Calculated properties

[r²SCAN+SOC] InAsF₆ in #148, hole carriers (remark: The holes are so heavy that they may hop rather than move in bands, which the calculation assumes): S (300 K, doping 1e+18 cm⁻³) = 793 μV/K, S (300 K, doping 1e+19 cm⁻³) = 594 μV/K, S (300 K, doping 1e+20 cm⁻³) = 396 μV/K, S (300 K, doping 1e+21 cm⁻³) = 198 μV/K
[r²SCAN+SOC] Hg₂CdS₃ in #36, hole carriers (remark: The undoped crystal's own electrons and holes change the coefficient by 10 μV/K or more up to 10¹⁸ per cm³ at 600 K and up to 10¹⁹ at 900 K, and the second set's often at heavier doping and lower temperature too. Those values, of which some even have their sign reversed, hang on the gap, and on giving electrons and holes the same relaxation time. r2SCAN usually makes a gap too narrow. HSE06 gives these bands a gap of 1.02 eV): S (300 K, doping 1e+18 cm⁻³) = 534 μV/K, S (300 K, doping 1e+19 cm⁻³) = 341 μV/K, S (300 K, doping 1e+20 cm⁻³) = 171 μV/K, S (300 K, doping 1e+21 cm⁻³) = 58 μV/K
[r²SCAN+SOC] Ta4Ir5Sb5 in I-4, holes (remark: The undoped crystal's own electrons and holes change the coefficient by 10 μV/K or more up to 10¹⁸ per cm³ at 900 K, and the second set's often at heavier doping and lower temperature too. Those values hang on the gap, and on giving electrons and holes the same relaxation time. HSE06 gives these bands a gap of 1.53 eV): S (300 K, doping 1e+18 cm⁻³) = 621 μV/K, S (300 K, doping 1e+19 cm⁻³) = 423 μV/K, S (300 K, doping 1e+20 cm⁻³) = 230 μV/K, S (300 K, doping 1e+21 cm⁻³) = 66 μV/K
[r²SCAN+SOC] SnO(SO₄) in #15, hole carriers (remark: The holes are so heavy that they may hop rather than move in bands, which the calculation assumes): S (300 K, doping 1e+18 cm⁻³) = 789 μV/K, S (300 K, doping 1e+19 cm⁻³) = 590 μV/K, S (300 K, doping 1e+20 cm⁻³) = 392 μV/K, S (300 K, doping 1e+21 cm⁻³) = 191 μV/K
[HSE06+SOC] Ag2HgGeTe4 in I-4, electrons: S (300 K, doping 1e+18 cm⁻³) = -134 μV/K, S (300 K, doping 1e+19 cm⁻³) = -48 μV/K, S (300 K, doping 1e+20 cm⁻³) = -56 μV/K
[r²SCAN+SOC] YIrGe₂ in #71, hole carriers (remark: The undoped crystal's own electrons and holes change the coefficient by 10 μV/K or more up to 10²¹ per cm³ at 300 K, up to 10²¹ at 600 K and up to 10²¹ at 900 K, and the second set's often at heavier doping and lower temperature too. Those values, of which some even have their sign reversed, hang on the overlap, and on giving electrons and holes the same relaxation time. HSE06 gives these bands no gap): S (300 K, doping 1e+18 cm⁻³) = -5 μV/K, S (300 K, doping 1e+19 cm⁻³) = -5 μV/K, S (300 K, doping 1e+20 cm⁻³) = -5 μV/K, S (300 K, doping 1e+21 cm⁻³) = -8 μV/K
[r²SCAN+SOC] ordered Mg₀.₂₅Hg₀.₇₅S in #215, electrons in the conduction band (remark: The undoped crystal's own electrons and holes change the coefficient by 10 μV/K or more up to 10¹⁸ per cm³ at 900 K, and the second set's often at heavier doping and lower temperature too. Those values hang on the gap, and on giving electrons and holes the same relaxation time. r2SCAN usually makes a gap too narrow. HSE06 gives these bands a gap of 1.36 eV): S (300 K, doping 1e+18 cm⁻³) = -219 μV/K, S (300 K, doping 1e+19 cm⁻³) = -76 μV/K, S (300 K, doping 1e+20 cm⁻³) = -24 μV/K
[r²SCAN+SOC] CuInGeSe₄ in #82, electrons in the conduction band: S (300 K, doping 1e+18 cm⁻³) = -266 μV/K, S (300 K, doping 1e+19 cm⁻³) = -103 μV/K, S (300 K, doping 1e+20 cm⁻³) = -47 μV/K